First-principles data

Within GLLB-SC, Zn4Se2TeS (I-42m) is found to have a mh* (harmonic average over directions) of 0.344 m_0. An atomically thin sheet of BiSbTe3 (P2/m, no. 10) (1-layer slab) was studied in PBE+D3, where its mh* (harmonic average over directions) equals 0.500 m_0. Li8H6O6BrCl (Pm, no. 6) was studied in PBE (remark: doubtful), where its mh* (harmonic average over directions) equals 3.477 m_0. An atomically thin sheet of ZrSSe (C2/m, no. 12) (1-layer slab) was studied in GLLB-SC, where its mh* (harmonic average over directions) equals 0.269 m_0. Within rev-vdW-DF2, W2SSe3 (C2/m) is found to have a mh* (harmonic average over directions) of 0.883 m_0. RbNaTiO3 (C2/c, no. 15) was studied in PBEsol (remark: doubtful), where its mh* (harmonic average over directions) equals 2.391 m_0. An atomically thin sheet of Sn2S3Se (Cm, no. 8) (1-layer slab) was studied in PBE+D3(BJ), where its mh* (harmonic average over directions) equals 0.468 m_0. CuI (P3m1) was studied in r2SCAN, where its mh* (harmonic average over directions) equals 0.730 m_0. As measured, CuI (F-43m) has a hole mass of 1.4 m_e (from emission band temperature shift, exciton-electron collision emission). Within rev-vdW-DF2, an atomically thin sheet of tungstenite (WS2) (P6_3/mmc, no. 194) (2-layer-thick film) is found to have a mh* (harmonic average over directions) of 1.017 m_0. Within LDA, GaAlAsSb (P3m1, no. 156) is found to have a mh* (harmonic average over directions) of 0.139 m_0, a Voigt–Reuss–Hill shear modulus of 35.91 GPa, a VRH-averaged elastic modulus E of 91.06 GPa, an elastic stiffness c11 of 119.9 GPa and an elastic stiffness c12 of 44.24 GPa. In4Al3GaO12 (R3, no. 146) was studied in r2SCAN, where its mh* (harmonic average over directions) equals 3.340 m_0. BaPbTiSnO6 (Pm, no. 6) was studied in PBE (remark: doubtful), where its mh* (harmonic average over directions) equals 1.482 m_0. Within PW91, Cs4TeSe5 (Cm, no. 8) is found to have a mh* (harmonic average over directions) of 2.160 m_0. Within LDA, Ge4NF4Cl (Cm) (remark: doubtful) is found to have a mh* (harmonic average over directions) of 1.537 m_0. AlIn5Ga2Te3Se5 (Pm, no. 6) was studied in PBE+D3(BJ), where its mh* (harmonic average over directions) equals 0.128 m_0 and its formation energy referenced to the Pm phases of In6Ga2Te3Se5 and Al6Ga2Te3Se5 equals 4.166 meV per atom. Within r2SCAN, TiGe2O6 (C2) (remark: doubtful) is found to have a mh* (harmonic average over directions) of 4.004 m_0. Within PBEsol, TiSiC2 (P6_3mc, no. 186) is found to have a mh* (harmonic average over directions) of 0.694 m_0, a Voigt–Reuss–Hill shear modulus of 76.35 GPa, a VRH-averaged elastic modulus E of 201.6 GPa, an elastic stiffness c11 of 344.4 GPa and an elastic stiffness c12 of 124.8 GPa. Within PBEsol, ScAlO3 (R3c) is found to have a mh* (harmonic average over directions) of 1.062 m_0, a Voigt–Reuss–Hill shear modulus of 103.3 GPa, a VRH-averaged elastic modulus E of 262.3 GPa, an elastic stiffness c11 of 383.4 GPa and an elastic stiffness c12 of 178.1 GPa. When ScAlO3 (perovskite, Pnma) is measured, the shear modulus is 140 GPa (isotropic aggregate). Within PW91, antiperovskite Na3OBr is found to have a mh* (harmonic average over directions) of 1.506 m_0. Within PBE, Cd2Zn2SSe3 (Pm, no. 6) is found to have a mh* (harmonic average over directions) of 0.236 m_0. In4Te3S (Pm, no. 6) was studied in PBE+D3(BJ) (remark: doubtful: the gap is so narrow that the bands may be inverted), where its mh* (harmonic average over directions) equals 0.182 m_0. Within r2SCAN, Cd2Sn3O8 (C2/m) (remark: doubtful) is found to have a mh* (harmonic average over directions) of 3.054 m_0. Within r2SCAN, Mg4Zn3O7 (C2/m, no. 12) is found to have a mh* (harmonic average over directions) of 1.430 m_0. An atomically thin sheet of Hf2ZrS6 (C2/m, no. 12) (2-layer-thick film) was studied in vdW-DF-cx, where its mh* (harmonic average over directions) equals 0.258 m_0. Within PBE, InGaAlP3 (P3m1) is found to have a mh* (harmonic average over directions) of 0.230 m_0, a Voigt–Reuss–Hill shear modulus of 41.26 GPa, a VRH-averaged elastic modulus E of 103.8 GPa, an elastic stiffness c11 of 131.8 GPa and an elastic stiffness c12 of 42.90 GPa. Within LDA, an atomically thin sheet of HfNI (R-3m, no. 166) (2-layer-thick film) is found to have a mh* (harmonic average over directions) of 0.435 m_0. Within r2SCAN, InAlGaAs3 (C222_1, no. 20) is found to have a mh* (harmonic average over directions) of 0.152 m_0, a Voigt–Reuss–Hill shear modulus of 38.95 GPa, a VRH-averaged elastic modulus E of 98.13 GPa and a maximum zone-centre phonon frequency ω_max of the modelled cell of 349.4 cm⁻¹. Within PBE, ScBiAl2O6 (R3, no. 146) is found to have a mh* (harmonic average over directions) of 1.661 m_0, a Voigt–Reuss–Hill shear modulus of 88.94 GPa, a VRH-averaged elastic modulus E of 223.8 GPa, a maximum zone-centre phonon frequency ω_max of the modelled cell of 692.6 cm⁻¹, a formation energy referenced to the R3c phases of BiAlO3 and ScAlO3 of 39.09 meV per atom and a polycrystalline Poisson's ratio ν (Hill average) of 0.258. Zn4CdSSe2Te2 (Cm, no. 8) was studied in PBE, where its mh* (harmonic average over directions) equals 0.195 m_0 and its formation energy referenced to the Cm phases of Zn5SSe2Te2 and Cd5SSe2Te2 equals 2.762 meV per atom. Within LDA, GeBiSbTe4 (P21/m) is found to have a mh* (harmonic average over directions) of 0.066 m_0. Within LAK, Y2Zr2O7 (Fd-3m) (remark: doubtful) is found to have a mh* (harmonic average over directions) of 1.276 m_0. An atomically thin sheet of HfPtS2Se2 (Pm, no. 6) (1-layer slab) was studied in LDA, where its mh* (harmonic average over directions) equals 0.283 m_0.